Calculated properties

B1 Ge1 Mn1 in P2₁/m, monoclinic
functional: PET-OMat-S (machine-learned potential)
volume: 11.0 Å³ per atom

Cu1 La1 Se1 in P4/nmm, tetragonal
functional: PET-MAD-S 1.6 (machine-learned potential)
volume: 25.4 Å³ per atom

Ni2 S1 Se2 in R3̄m, rhombohedral, P = 3 GPa
functional: r2SCAN+rVV10
volume: 15.4 Å³ per atom

F1 Ga1 S1 in P3m1, trigonal, P = 1 GPa
functional: LDA
volume: 17.7 Å³ per atom